Task: estimate the DFT-LDA result for zb-Al0.75Sc0.25N with 12.5% of the cations replaced by Mg and 4.17% of the N sites left vacant for charge compensation (stress-free, one quasi-random Al30Sc12Mg6N46 cell) (remark: not checked against measurements).
Answer: lattice constant a 4.511 Å

Task: estimate the DFT-LDA result for HfO2:Gd (Pca2₁, 6.25% cation-site substitution, 1.56% of O sites vacant for charge balance) ((111) film at +1% biaxial strain, one quasi-random Hf30Gd2O63 cell) (remark: not checked against measurements).
Answer: lattice constant a 5.216 Å, lattice constant b 5.017 Å and lattice constant c 5.049 Å